| Compound | Symmetry | System | Theory | Result |
|---|---|---|---|---|
| HfPdNi | I4mm | - | GGA-PBEsol | lowest optical phonon at the zone centre (negative if imaginary) 139.4 cm⁻¹ |
| WVPd4 | P4/mmm | - | GGA-PBEsol | lowest optical phonon at the zone centre (negative if imaginary) 70.77 cm⁻¹; resistivity from phonons at 300 K (in the basal plane) 10.58 μΩ cm; resistivity from phonons at 300 K (along c) 21.51 μΩ cm; electron-phonon coupling constant λ 0.419; electrons' mean free path at 300 K 7.416 nm |
| LuScO2BrCl | Pmm2 | - | rVV10 | lowest optical phonon at the zone centre (negative if imaginary) 37.43 cm⁻¹ |
| LiCa2AgI6 | R3 | - | r²SCAN+D4 | lowest optical phonon at the zone centre (negative if imaginary) 36.81 cm⁻¹; mean electronic relative permittivity 3.994; long-wavelength refractive index (mean over directions) 1.998; birefringence (extraordinary less ordinary index) 0.006 |
| LaBrI2 | Cmcm | - | optB88-vdW | lowest optical phonon at the zone centre (negative if imaginary) 48.39 cm⁻¹ |
| RuRh3 | Cmmm | - | PET-MAD-S 1.6 (machine-learned potential) | lowest optical phonon at the zone centre (negative if imaginary) 105.7 cm⁻¹ |
| HfSnSe2Te2 | P-3m1 | -2.4% uniaxial strain along [0001] | rVV10 | lowest optical phonon at the zone centre (negative if imaginary) 25.17 cm⁻¹ |
| Sc2AlGaN4 | C2/m | - | GGA-PBEsol | lowest optical phonon at the zone centre (negative if imaginary) 146.4 cm⁻¹; mean electronic relative permittivity 8.452; long-wavelength refractive index (mean over directions) 2.907 |
| HfZrO4 | I-4m2 | -1.5% biaxial strain in the (001) plane | GGA-PBEsol | lowest optical phonon at the zone centre (negative if imaginary) 109.3 cm⁻¹; mean lattice thermal conductivity at 300 K 8.360 W/(m K); lattice thermal conductivity across the c axis at 300 K 10.47 W/(m K); lattice thermal conductivity along the c axis at 300 K 4.136 W/(m K); mean lattice thermal conductivity at 300 K with a single isotope of each element 8.395 W/(m K) |
| NiAl4Pb | P4/mmm | - | PET-OMat-S (machine-learned potential) | lowest optical phonon at the zone centre (negative if imaginary) 63.97 cm⁻¹ |
| BaPb3O4 | I4mm | +1.5% uniaxial strain along [100] | r²SCAN | lowest optical phonon at the zone centre (negative if imaginary) 60.33 cm⁻¹; mean electronic relative permittivity 5.426; long-wavelength refractive index (mean over directions) 2.329 |
| W2Ga | I4/mcm | - | HSE12s | lowest optical phonon at the zone centre (negative if imaginary) 92.16 cm⁻¹ |
| BaTaNbO6 | Cm | +1.5% uniaxial strain along [001] | GGA-PBEsol | lowest optical phonon at the zone centre (negative if imaginary) 82.55 cm⁻¹; mean electronic relative permittivity 4.064; long-wavelength refractive index (mean over directions) 2.016 |
| LuGaF6 | R-3 | - | SevenNet-0 (machine-learned potential) | lowest optical phonon at the zone centre (negative if imaginary) 45.05 cm⁻¹ |
| ScInS3 | P2_1/m | +1.5% uniaxial strain along [010] | HSE06+D3 | lowest optical phonon at the zone centre (negative if imaginary) 28.35 cm⁻¹ |
| V2CuS4 | Imm2 | - | GGA-PBEsol | lowest optical phonon at the zone centre (negative if imaginary) 68.99 cm⁻¹ |